First-principles data

At the r²SCAN level, an O atom (bonded to 1 Ga and 2 Zn; to 1 In, 1 Ga and 1 Zn without the defect; 3.63 Å from the defect) at interstitial H (charge -1; as a hydroxyl; nearest metals Zn at 2.5 Å, Ga at 2.8 Å, In at 2.9 Å, Zn at 3.0 Å and Ga at 3.1 Å) in a-InGaZnO4 obtained at a quenching rate of 270 K ps⁻¹ (remark: such values missed their lab check; a learned potential made the glass; metals trap two of the electrons, and in HSE06 such forms are almost never as stable as charge +1; includes a lasting rearrangement of the glass; the sign means little, as η is near 1) shows a nuclear quadrupole coupling constant C_Q of ¹⁷O of -4.84 MHz and an EFG tensor asymmetry of 0.99.